Ge-I, Sn–Si defect pair (Sn_Ge–Si_Ge), at the measured lattice, charge 0, atom: Sn with 1 Si at 2.55 Å and 3 Ge at 2.58 Å, part of the defect by HSE06 ΔSCF on r2SCAN geometries (remark: such values missed their lab check, which had only other elements; one k-point can split like atoms by about 0.3 eV) → Sn 3d binding energy minus that of tin substituting for germanium in charge state 0 0.00 eV